DFT results

The reaction N-H* + Ge(OMe)4 → N-Ge(OMe)3* + MeOH (first ligand exchange) on β-Si3N4(0001) with 6.0 NH2 and 6.0 NH per nm² (1.50 nm² cell) was studied in r2SCAN+rVV10, where its vacuum-aligned highest occupied eigenvalue of the initial slab equals -4.24 eV, its lowest unoccupied eigenvalue of the slab prior to the step (E_vac = 0) equals -0.54 eV and its μz(TS) − μz(initial surface) per cell with z pointing out of the surface equals -0.22 e Å.
Within r2SCAN+rVV10, the etch step (*Si)2(*SiF)SiF → the surface without it + SiF2(g) (SiF2 leaving, with its neighbour's F; biaxially strained by -2%) on silicon (100) surface in the 2×1 reconstruction with one fluorine atom at each end of every dimer (1.14 nm² slab model) (remark: for the first to leave a perfect terrace; its k-points omit Γ, so the gap may be too wide) is found to have a highest occupied energy level of the slab relative to vacuum after the reaction step and removal of any gaseous product of -6.33 eV and a lowest unoccupied energy level of the slab relative to vacuum after the reaction step and removal of any gaseous product of -5.44 eV.
The reaction O-H* + SiH3Me → O-SiH2Me* + H2 (first ligand exchange) on α-cristobalite SiO2(101) with a single-silanol surface concentration of 4.9 × 10¹⁴ cm⁻² (lateral cell size 1.63 nm²) was studied in r2SCAN+rVV10, where its vacuum-aligned highest occupied eigenvalue of the initial slab equals -8.31 eV, its lowest unoccupied eigenvalue of the slab prior to the step (E_vac = 0) equals -1.59 eV and its μz(TS) − μz(initial surface) per cell with z pointing out of the surface equals 0.00 e Å.